Computed values

zinc-blende GaAs [F-43m], Ga on As's site next to Si on As's site, charge 0, spin 1/2, about C1 symmetry, nucleus: As with 4 Ga at 2.46 to 2.48 Å, 3.82 Å from the atom with the most spin
functional: r2SCAN on HSE06 geometries
remark: sensitive to the k-mesh; the isotropic part lacks core polarization; in a test radical the isotropic part was over 25% off the all-electron value
isotropic ⁷⁵As hyperfine coupling a: 31.3 MHz
axial ⁷⁵As hyperfine coupling b (A∥ = a + 2b): 14.2 MHz